[PET-OMat-S (machine-learned potential)] Mg6Te5Se (space group #12): shear modulus (VRH average) = 32.55 GPa, Hill-averaged Young's modulus = 79.92 GPa, maximum zone-centre phonon frequency ω_max of the modelled cell = 282.5 1/cm, enthalpy of mixing ΔH_mix from the Fm-3m end members MgSe and MgTe = 13.56 meV per atom, Poisson's ratio (Voigt–Reuss–Hill average) = 0.228, longitudinal sound speed in the polycrystalline material = 4.458 km/s
[MACE-MPA-0 (machine-learned potential)] Sc3Ru2Co (space group P4/mmm): shear modulus (VRH average) = 60.84 GPa, Hill-averaged Young's modulus = 158.9 GPa, elastic stiffness constant C11 = 258.1 GPa, elastic stiffness constant C12 = 74.89 GPa, elastic stiffness constant C13 = 75.63 GPa, elastic stiffness constant C33 = 257.4 GPa
[PET-OMAD-S (machine-learned potential)] BaCa4Zn (space group #123): shear modulus (VRH average) = 11.11 GPa, Hill-averaged Young's modulus = 27.67 GPa, elastic stiffness constant C11 = 38.82 GPa, elastic stiffness constant C12 = 4.00 GPa, elastic stiffness constant C13 = 12.45 GPa, elastic stiffness constant C33 = 27.44 GPa
[EAM (force field)] Ti2Fe3Pt4 (space group #12): shear modulus (VRH average) = 55.95 GPa, Hill-averaged Young's modulus = 154.2 GPa, Poisson's ratio (Voigt–Reuss–Hill average) = 0.378, longitudinal sound speed in the polycrystalline material = 4.547 km/s, S-wave velocity of the polycrystalline material = 2.013 km/s, ΘD (elastic) = 281.0 K
[SevenNet-0 (machine-learned potential)] MnFe5GeGa (space group #38): shear modulus (VRH average) = 41.28 GPa, Hill-averaged Young's modulus = 108.4 GPa, maximum zone-centre phonon frequency ω_max of the modelled cell = 242.0 1/cm, Poisson's ratio (Voigt–Reuss–Hill average) = 0.313, longitudinal sound speed in the polycrystalline material = 4.279 km/s, S-wave velocity of the polycrystalline material = 2.234 km/s
[PET-OMat-S (machine-learned potential)] Ba3Ga2 (space group #15): shear modulus (VRH average) = 7.40 GPa, Hill-averaged Young's modulus = 19.64 GPa, Poisson's ratio (Voigt–Reuss–Hill average) = 0.327, longitudinal sound speed in the polycrystalline material = 2.436 km/s, S-wave velocity of the polycrystalline material = 1.235 km/s, ΘD (elastic) = 122.8 K
[PET-OMAD-S+D3(BJ) (machine-learned potential)] In2CS (space group #115): shear modulus (VRH average) = 33.89 GPa, Hill-averaged Young's modulus = 89.86 GPa, elastic stiffness constant C11 = 161.6 GPa, elastic stiffness constant C12 = 29.57 GPa, elastic stiffness constant C13 = 65.52 GPa, elastic stiffness constant C33 = 129.7 GPa
[PET-MAD-S 1.6 (machine-learned potential)] Sr3Au2In7 (space group #12): shear modulus (VRH average) = 20.68 GPa, Hill-averaged Young's modulus = 54.07 GPa, Poisson's ratio (Voigt–Reuss–Hill average) = 0.307, longitudinal sound speed in the polycrystalline material = 3.133 km/s, S-wave velocity of the polycrystalline material = 1.652 km/s, ΘD (elastic) = 184.1 K
[SevenNet-0 (machine-learned potential)] Rh2Co5RuNi4 (space group #8): shear modulus (VRH average) = 66.82 GPa, Hill-averaged Young's modulus = 181.4 GPa, maximum zone-centre phonon frequency ω_max of the modelled cell = 278.5 1/cm, enthalpy of mixing ΔH_mix from the Amm2 end members RhCo3Ni2 and RhRu3Ni2 = 2.104 meV per atom, Poisson's ratio (Voigt–Reuss–Hill average) = 0.357, longitudinal sound speed in the polycrystalline material = 5.518 km/s
[PET-MAD-S 1.6 (machine-learned potential)] Sr2AuAl (space group #160): shear modulus (VRH average) = 15.95 GPa, Hill-averaged Young's modulus = 41.17 GPa, elastic stiffness constant C11 = 59.18 GPa, elastic stiffness constant C12 = 25.72 GPa, elastic stiffness constant C13 = 20.63 GPa, elastic stiffness constant C33 = 45.71 GPa
[MACE-MPA-0 (machine-learned potential)] CoNbGe2 (space group #129): shear modulus (VRH average) = 85.56 GPa, Hill-averaged Young's modulus = 219.9 GPa, elastic stiffness constant C11 = 262.4 GPa, elastic stiffness constant C12 = 135.3 GPa, elastic stiffness constant C13 = 135.7 GPa, elastic stiffness constant C33 = 207.6 GPa
[PET-OMat-S (machine-learned potential)] Ba3SrIr8Cu2Sb6 (space group #42): shear modulus (VRH average) = 36.92 GPa, Hill-averaged Young's modulus = 99.17 GPa, maximum zone-centre phonon frequency ω_max of the modelled cell = 197.9 1/cm, enthalpy of mixing ΔH_mix from the P-4m2 end members Sr2Ir4CuSb3 and Ba2Ir4CuSb3 = 1.343 meV per atom, Poisson's ratio (Voigt–Reuss–Hill average) = 0.343, longitudinal sound speed in the polycrystalline material = 3.771 km/s
[PET-MAD-S 1.6 (machine-learned potential)] Nb4Rh4AsP3 (space group #6): shear modulus (VRH average) = 65.03 GPa, Hill-averaged Young's modulus = 176.5 GPa, maximum zone-centre phonon frequency ω_max of the modelled cell = 386.9 1/cm, enthalpy of mixing ΔH_mix from the Pnma end members NbRhP and NbRhAs = -2.288 meV per atom, Poisson's ratio (Voigt–Reuss–Hill average) = 0.357, longitudinal sound speed in the polycrystalline material = 5.696 km/s
[DFT-PBEsol] BaTiS4 (space group #15): shear modulus (VRH average) = 12.54 GPa, Hill-averaged Young's modulus = 33.66 GPa, Poisson's ratio (Voigt–Reuss–Hill average) = 0.342, longitudinal sound speed in the polycrystalline material = 4.009 km/s, S-wave velocity of the polycrystalline material = 1.966 km/s
[MACE-MPA-0 (machine-learned potential)] Sc2InS (space group #160): shear modulus (VRH average) = 37.18 GPa, Hill-averaged Young's modulus = 94.09 GPa, elastic stiffness constant C11 = 108.1 GPa, elastic stiffness constant C12 = 44.91 GPa, elastic stiffness constant C13 = 43.85 GPa, elastic stiffness constant C33 = 120.0 GPa
[MACE-MPA-0+D3(BJ) (machine-learned potential)] BiSbGeO5 (space group #8): shear modulus (VRH average) = 37.97 GPa, Hill-averaged Young's modulus = 94.23 GPa, maximum zone-centre phonon frequency ω_max of the modelled cell = 771.6 1/cm, enthalpy of mixing ΔH_mix from the Cmc21 end members Bi2GeO5 and Sb2GeO5 = -1.112 meV per atom, Poisson's ratio (Voigt–Reuss–Hill average) = 0.241, longitudinal sound speed in the polycrystalline material = 4.018 km/s
[MACE-MPA-0 (machine-learned potential)] YSO (space group #64): shear modulus (VRH average) = 50.41 GPa, Hill-averaged Young's modulus = 129.2 GPa, Poisson's ratio (Voigt–Reuss–Hill average) = 0.281, longitudinal sound speed in the polycrystalline material = 6.129 km/s, S-wave velocity of the polycrystalline material = 3.382 km/s, ΘD (elastic) = 434.7 K
[DFT-PBEsol] RbGeF2Cl (space group #11): shear modulus (VRH average) = 4.63 GPa, Hill-averaged Young's modulus = 12.16 GPa, Poisson's ratio (Voigt–Reuss–Hill average) = 0.312, longitudinal sound speed in the polycrystalline material = 2.261 km/s, S-wave velocity of the polycrystalline material = 1.181 km/s
[DFT-PBEsol] Ga2AlAsTe3 (space group #8): shear modulus (VRH average) = 24.40 GPa, Hill-averaged Young's modulus = 61.06 GPa, Poisson's ratio (Voigt–Reuss–Hill average) = 0.252, longitudinal sound speed in the polycrystalline material = 3.734 km/s, S-wave velocity of the polycrystalline material = 2.152 km/s
[PET-MAD-S 1.6 (machine-learned potential)] In2Cu2Sn (space group #15): shear modulus (VRH average) = 22.17 GPa, Hill-averaged Young's modulus = 60.32 GPa, Poisson's ratio (Voigt–Reuss–Hill average) = 0.361, longitudinal sound speed in the polycrystalline material = 3.593 km/s, S-wave velocity of the polycrystalline material = 1.677 km/s, ΘD (elastic) = 207.0 K
[PET-OMat-S (machine-learned potential)] La2PdGa10 (space group I4/mmm): shear modulus (VRH average) = 23.38 GPa, Hill-averaged Young's modulus = 62.75 GPa, elastic stiffness constant C11 = 90.45 GPa, elastic stiffness constant C12 = 54.46 GPa, elastic stiffness constant C13 = 51.77 GPa, elastic stiffness constant C33 = 100.2 GPa
[EAM (force field)] Ti6NiAg3Al2 (space group #107): shear modulus (VRH average) = 29.12 GPa, Hill-averaged Young's modulus = 79.20 GPa, maximum zone-centre phonon frequency ω_max of the modelled cell = 280.6 1/cm, enthalpy of mixing ΔH_mix from the P4/mmm end members Ti3Ni2Al and Ti3Ag2Al = 24.32 meV per atom, Poisson's ratio (Voigt–Reuss–Hill average) = 0.360, longitudinal sound speed in the polycrystalline material = 4.769 km/s
[DFT-PBEsol] In3Ga2Al3P8 (space group #6): shear modulus (VRH average) = 40.64 GPa, Hill-averaged Young's modulus = 103.8 GPa, Poisson's ratio (Voigt–Reuss–Hill average) = 0.277, HV (empirical estimate) = 6.136 GPa
[PET-OMat-S (machine-learned potential)] SrNiAl2 (space group #63): shear modulus (VRH average) = 37.06 GPa, Hill-averaged Young's modulus = 91.33 GPa, Poisson's ratio (Voigt–Reuss–Hill average) = 0.232, longitudinal sound speed in the polycrystalline material = 5.153 km/s, S-wave velocity of the polycrystalline material = 3.043 km/s, ΘD (elastic) = 365.2 K
[DFT-PBEsol] Ag2SnSSe2 (space group #36): shear modulus (VRH average) = 13.37 GPa, Hill-averaged Young's modulus = 36.93 GPa, Poisson's ratio (Voigt–Reuss–Hill average) = 0.382, longitudinal sound speed in the polycrystalline material = 3.511 km/s, S-wave velocity of the polycrystalline material = 1.537 km/s, ΘD (elastic) = 175.2 K
[SevenNet-0 (machine-learned potential)] YPdAuAg (space group I-4m2) (remark: doubtful: it relaxed to a cell whose proportions differ from the given one's by over 8%): shear modulus (VRH average) = 14.47 GPa, Hill-averaged Young's modulus = 41.14 GPa, elastic stiffness constant C11 = 101.1 GPa, elastic stiffness constant C12 = 68.87 GPa, elastic stiffness constant C13 = 93.92 GPa, elastic stiffness constant C33 = 127.6 GPa
[PET-OMat-S (machine-learned potential)] Ba4Sb3As (space group P1): shear modulus (VRH average) = 14.04 GPa, Hill-averaged Young's modulus = 35.86 GPa, maximum zone-centre phonon frequency ω_max of the modelled cell = 181.1 1/cm, enthalpy of mixing ΔH_mix from the C2/m end members BaSb and BaAs = 14.70 meV per atom, Poisson's ratio (Voigt–Reuss–Hill average) = 0.278, longitudinal sound speed in the polycrystalline material = 2.961 km/s
[DFT-PBEsol] SrPt3Ga2 (space group P6/mmm): shear modulus (VRH average) = 69.47 GPa, Hill-averaged Young's modulus = 179.7 GPa, elastic stiffness constant C11 = 231.2 GPa, elastic stiffness constant C12 = 81.06 GPa, elastic stiffness constant C13 = 105.5 GPa, elastic stiffness constant C33 = 268.7 GPa
[PET-OMAD-S (machine-learned potential)] HfTiC2 (space group #59): shear modulus (VRH average) = 164.0 GPa, Hill-averaged Young's modulus = 401.9 GPa, Poisson's ratio (Voigt–Reuss–Hill average) = 0.225, longitudinal sound speed in the polycrystalline material = 7.035 km/s, S-wave velocity of the polycrystalline material = 4.189 km/s, ΘD (elastic) = 618.5 K
[SevenNet-l3i5 (machine-learned potential)] Zr3Rh2PdAl3 (space group #189): shear modulus (VRH average) = 23.37 GPa, Hill-averaged Young's modulus = 66.34 GPa, elastic stiffness constant C11 = 191.6 GPa, elastic stiffness constant C12 = 145.0 GPa, elastic stiffness constant C13 = 125.9 GPa, elastic stiffness constant C33 = 129.3 GPa
[DFT-PBEsol] RbKMg2Sb2 (space group #99): shear modulus (VRH average) = 14.23 GPa, Hill-averaged Young's modulus = 35.39 GPa, elastic stiffness constant C11 = 54.00 GPa, elastic stiffness constant C12 = 7.83 GPa, elastic stiffness constant C13 = 13.59 GPa, elastic stiffness constant C33 = 32.26 GPa
[PET-OMat-S (machine-learned potential)] TaNbPt4Al10 (space group Cmmm): shear modulus (VRH average) = 52.16 GPa, Hill-averaged Young's modulus = 138.8 GPa, maximum zone-centre phonon frequency ω_max of the modelled cell = 391.2 1/cm, Poisson's ratio (Voigt–Reuss–Hill average) = 0.331, longitudinal sound speed in the polycrystalline material = 4.825 km/s, S-wave velocity of the polycrystalline material = 2.427 km/s